Computed values

Calculations on Sc2SbS in R-3m with the Boltzmann equation for a metal (on r²SCAN's electron-phonon coupling, with PBEsol's spin-orbit correction) yield an electron λ_mfp (300 K, r2SCAN, any SOC correction applied) of 4.5 nm, a ρph(300 K) from r2SCAN with any SOC correction of 39.37 uOhm cm, an electrical resistivity of a square nanowire 8 nm wide at 300 K (r2SCAN, with any SOC correction) of 51.5 uOhm cm, an electron Drude lifetime τD at T = 300 K from r2SCAN, with spin–orbit correction if any of 8.4 fs, a maximum-to-minimum directional resistivity ratio of 1.74 and a lowest principal resistivity ρ_min at 300 K (phonon scattering only) of 33.81 uOhm cm.

Calculations on Sc1 Te5 in Cmcm with r²SCAN yield an E_f of -0.55 eV atom⁻¹.

Calculations on Hg1 Li2 O4 Si1 in Pmn21 (bands: hse06, direction: fastest, kelvin: 600, field: 100, length: 50) with ensemble Monte Carlo (on r²SCAN's valleys corrected by HSE06) yield a 600 K electron v_avg from x = 0 to 50 nm under an applied field of 100 kV/cm of 0.37 10⁷ cm/s and a Monte Carlo electron mobility along the field at 600 K of 41 cm²/(V s).

Calculations on Al1 Ga1 S3 in Cc with HSE yield a volume per atom of 22.2 Å³/atom.

With Boltzmann equation in r²SCAN, with Ba's mass set to 40, we obtain for Ba1 N2 Si1 in Cmce (temperature: 300, mass of: Ba, mass: 40.0) a wave-like tunneling fraction of the lattice thermal conductivity at 300 K from the Boltzmann transport equation in r2SCAN with the mass of one element altered of 3.81 %, a four-phonon contribution to the total scattering rate of heat-carrying phonons at 300 K with one element's mass modified (BTE, r2SCAN) of 6.1 %, a mean free path Λ50 at which the normalized cumulative κ_lat reaches 0.5 (r²SCAN BTE, one element's mass modified, T = 300 K) of 26.9 nm, a lattice thermal conductivity along the a axis at 300 K from the Boltzmann transport equation in r2SCAN with the atomic mass of one element changed of 12.09 W/m-K, a b-axis lattice thermal conductivity at 300 K (BTE, r2SCAN) with the atomic mass of one element changed of 5.52 W/m-K and a c-axis lattice thermal conductivity at 300 K from the Boltzmann transport equation in r2SCAN with the atomic mass of one element altered of 10.95 W/m-K.

Calculations on Ag6 Cl12 Os1 in R-3 with r²SCAN+rVV10 yield a total magnetic moment per atom of 0.11 μ_B/atom.

With r²SCAN, we obtain for Pb3SiO8 in Immm a volume per atom of 12.4 Å³/atom.

Calculations on Sr2BiO4 in Pbam with r²SCAN yield a ρ_calc of 6.57 g cm⁻³, an energy relative to competing phases of 41 meV atom⁻¹, a cohesive energy of the solid of 4.72 eV atom⁻¹ and a Fermi-level density of states of 0.29 per eV per atom.

With Boltzmann transport at a constant relaxation time (r²SCAN's bands fitted to HSE06's, with spin-orbit coupling), we obtain for Ba1 In2 Sb4 in Pnma (temperature: 600, bands: hse06) a thermopower of the undoped material at 600 K of -205 μV/K.

Calculations on Ba3 O9 Sc4 in R-3m with r²SCAN yield a theoretical Eg of 3.97 eV.

With r²SCAN, we obtain for In1 Mo1 O4 in Cmmm (remark: the magnetic order is undecided) a total magnetic moment per atom of 0.17 μ_B/atom.

With r²SCAN, we obtain for In1 Rh3 Sc2 in P-3m1 a G-modulus of 73 GPa and an elastic modulus of 190 GPa.

With r²SCAN, we obtain for Ba2 O7 Ta2 in Cmcm a volume per atom of 14.8 Å³/atom.

With r²SCAN, we obtain for Hf2AlN MAX phase in P63/mmc a phonon MFP at 50% of cumulative κL at 300 K from the Boltzmann transport equation with r2SCAN of 77.8 nm and a 4ph scattering rate Γ_4ph normalised by the total rate for heat-carrying modes at 300 K (BTE with r2SCAN force constants) of 7.0 %.

Calculations on Cr1 P1 Te3 in C2/m with r²SCAN+rVV10 (remark: without scattering by spins) yield an a-axis lattice thermal conductivity at 300 K (r2SCAN, phonon BTE) of 0.99 W/m-K, a lattice thermal conductivity along the b axis at 300 K (BTE, r2SCAN) of 2.39 W/m-K, a lattice thermal conductivity along the c axis at 300 K (BTE, r2SCAN) of 2.40 W/m-K, an average lattice thermal conductivity κL at 300 K without isotope scattering (Boltzmann transport equation, r2SCAN) of 1.83 W/m-K and a maximum directional lattice thermal conductivity at 300 K from the Boltzmann transport equation with r2SCAN of 2.40 W/m-K.

Calculations on Ca4 In1 Rh1(010) surface in C2/c with r²SCAN yield a work function of 3.00 eV.